First-principles data

| formula | space group | system | functional | remark | result |
|---|---|---|---|---|---|
| PdTe | - | (11-20) slab, about 10 Å thick, with Pt for the outermost Pd | PBEsol | - | work function φ 4.82 eV |
| Ti8Mn4Be3Os | Pm-3m, No. 221 | neutral Be antisite on the Mn site (site 1 of 2), 32-atom cell | PBE | - | mean radial displacement of the defect's first coordination shell (positive outward) 0.008 Å; maximum atomic displacement in the host lattice 0.043 Å |
| Rb2K2OBr2 | Imm2 | - | SevenNet-0 (machine-learned potential) | - | Hill-averaged shear modulus GH 9.70 GPa; polycrystalline Young's modulus (Hill) 24.67 GPa; Voigt-Reuss-Hill Poisson ratio ν_VRH 0.271 |
| AuCrV2O7 | C2, No. 5 | neutral O vacancy (next to 1 Au, 1 Cr and 1 V), 33-atom cell, from the pure elements | PBEsol | - | ΔEf 3.10 eV |
| (11-20) CsLuS2 surface | R-3m, No. 166 | 8.1 Å film | PBEsol | doubtful: it includes the strain energy of another functional's geometry | surface energy per unit area 0.58 J m-2 |
| ZrInN2 | P4/mmm, No. 123 | - | PBEsol | - | volume 12.5 Å3/atom |
| PtTe2 | - | (10-10) slab, about 10 Å thick | PBE | - | a-axis lattice constant 4.086 Å; b-axis length 5.371 Å; average distance from each atom to its closest neighbor 2.671 Å; out-of-plane distance between the outermost atoms 9.090 Å |
| WMoSe2Te2 | Pm, No. 6 | - | rev-vdW-DF2 | doubtful: the average over energy may be far from the value at the Fermi level itself, and can even change the other way | mean density of states in a window of roughly ±0.4 eV centred on EF 0.306 states/eV per atom |
| PtPBr | P3m1 | neutral P vacancy, 27-atom cell, from the pure elements | PET-MAD-S 1.6 (machine-learned potential) | doubtful: it includes the strain energy of another functional's geometry | ΔEf 2.32 eV |
| (0 0 1) Si2C surface | Fd-3m, No. 227 | 10.1 Å film | PBEsol | - | work function φ 4.04 eV |
| Mo4S3Te5 | Pm | - | LDA | doubtful: it includes the strain energy of another functional's geometry | formation enthalpy -0.42 eV atom⁻¹ |
| (1 0 1) CsMn2P2 surface | I4/mmm, No. 139 | 3.7 Å film | LDA | - | magnetic moment per atom 1.35 μB per atom |
| ZrWO5 | Cc, No. 9 | - | CHGNet 0.3.0+D3(BJ) (machine-learned potential) | - | Hill-averaged shear modulus GH 45.25 GPa; polycrystalline Young's modulus (Hill) 115.2 GPa; Voigt-Reuss-Hill Poisson ratio ν_VRH 0.273; aggregate compressional wave velocity VP 4.673 km/s; vt (polycrystal) 2.613 km/s; elastic Debye temperature θD 371.1 K |
| Lu2ScTaO7 | Ama2, No. 40 | - | MACE-MPA-0 (machine-learned potential) | - | bulk elastic modulus 149 GPa |
| IrTe2 | P-3m1 | (10-10) surface, 13.6 Å film | PET-MAD-S 1.6 (machine-learned potential) | - | surface energy per unit area 0.68 J m-2 |
| Hg3STe2 | P3m1, No. 156 | neutral Hg vacancy (next to 4 Te), 24-atom cell, from the pure elements | PBE | doubtful | ΔEf 1.28 eV |